trigonal IrScBaO6(11-20) (P312), 10.6 Å thin film; r2SCAN; avg. NN distance rNN: 1.980 Å; film thickness t from the outermost nuclear positions: 10.97 Å; closest atom–atom distance: 1.686 Å
tetragonal Cu8Ni4Sr (I4/mmm); optB88-vdW (remark: doubtful: it includes the strain energy of another functional's geometry); formation energy from the elements: -0.03 eV atom⁻¹
orthorhombic SnZrSe4 (Imm2), two-dimensional structure, 1 ML; HSE06 (remark: doubtful: this k-mesh is coarse for a metal); EA: 4.38 eV
tetragonal Al3Cu4W(110) (P4/mmm), 9.7 Å thin film; PBEsol (remark: doubtful); average DOS within approximately ±0.2 eV of the Fermi level: 0.361 states/eV per atom